Simulation summary

| Crystal | Space group | Method | Remark | Magnetic moment per atom [Bohr magnetons per atom] |
|---|---|---|---|---|
| KCu3O4 | P4/mmm | r2SCAN meta-GGA | - | 0.00 |
| La2Al2B9 | No. 139 | DFT (PBEsol) | - | 0.00 |
| NaTa(BO3)2 | No. 148 | r2SCAN+rVV10 | - | 0.00 |
| YNi4Zn | No. 187 | r2SCAN meta-GGA | the magnetic order is undecided | 0.04 |
| MgV3O6 | No. 1 | r2SCAN+U | - | 0.50 |
| Ba3Si4Se | No. 62 | r2SCAN meta-GGA | - | 0.00 |
| Sc2ZrC2 | No. 166 | r2SCAN+rVV10 | - | 0.00 |
| cubic CeP2O7 | - | r2SCAN+U | - | 0.00 |
| LiV3O4 | No. 65 | r2SCAN meta-GGA | - | 0.00 |
| MgBe3Po2Te2 | No. 156 | r2SCAN+rVV10 | - | 0.00 |
| Ti3Cu16O | P-3 | r2SCAN meta-GGA | - | 0.00 |
| Na2MgB4C4 | No. 13 | r2SCAN+rVV10 | - | 0.00 |